{"compound": "triclinic Bi2MnTe4", "space_group": "P-1, No. 2", "method": "PBEsol", "remark": "not the ground state", "lattice constant a [Å]": 4.280, "lattice constant b [Å]": 7.310, "lattice constant c [Å]": 14.54}
{"compound": "orthorhombic Ca2CuPd2", "space_group": "Fdd2, No. 43", "method": "r2SCAN", "lattice constant a [Å]": 9.700, "lattice constant b [Å]": 15.38, "lattice constant c [Å]": 5.538, "density [g/cm³]": 5.732, "mean distance to the nearest neighbour [Å]": 2.714, "shortest distance between two atoms [Å]": 2.526}
{"compound": "InAl5N5As", "space_group": "P3m1", "method": "PBEsol", "lattice constant a [Å]": 3.271, "lattice constant c [Å]": 16.57}
{"compound": "monoclinic Cd3KLiO4", "space_group": "Cm, No. 8", "system": "substitutional Hg impurity at the Cd site (site 2 of 3), 11.1% Hg doping", "method": "HSE06", "lattice constant a [Å]": 11.87, "lattice constant b [Å]": 3.619, "lattice constant c [Å]": 8.605, "mean distance from the doped site to its 4 nearest neighbours [Å]": 2.269, "change in volume per atom [%]": 0.594}